* PbSiN2 [P3m1, no. 156]: SCAN effective mass of electrons 0.55 mₑ
* HfSiTe4 [Cmc2_1, no. 36]: PBE+D3(BJ) (remark: doubtful: the gap is so narrow that the bands may be inverted) effective mass of electrons 0.31 mₑ
* elemental sulfur [P3_221, no. 154]: PBE+D3(BJ) effective mass of electrons 1.26 mₑ
* PbGa2O4 [Ama2]: GGA-PBEsol (remark: doubtful) effective mass of electrons 0.92 mₑ
* Be2CaAsP [C2/m, no. 12]: PBE+D3 effective mass of electrons 0.45 mₑ
* perovskite barium hafnium sulfide: r²SCAN effective mass of electrons 0.31 mₑ
* MgAl2Se4 [Fd-3m]: GGA-PBEsol effective mass of electrons 0.36 mₑ
* PbSb2Te4, sheet: GGA-PBEsol effective mass of electrons 0.09 mₑ
* HfIn2SiO7 [Cm, no. 8]: GGA-PBE effective mass of electrons 0.42 mₑ
* SnHf2S6 [C2/m, no. 12], two-dimensional (2D) nanosheet, 2 layers: rev-vdW-DF2 effective mass of electrons 0.47 mₑ
* MgZnAl4O8 [F-43m]: WC effective mass of electrons 0.36 mₑ
* HfGeSi4N8 [R3m]: GGA-PBEsol effective mass of electrons 0.36 mₑ
* Zn2Cd2Te3Se [R3m, no. 160]: DFT-LDA effective mass of electrons 0.06 mₑ
* AlSc4In2N7 [Imm2, no. 44]: GGA-PBE effective mass of electrons 0.34 mₑ
* Ga2In3P3As2 [Imm2, no. 44]: RPBE effective mass of electrons 0.04 mₑ
* ZrGeTe4 [Cmc2_1, no. 36], two-dimensional (2D) nanosheet, 2 layers: vdW-DF2 effective mass of electrons 0.38 mₑ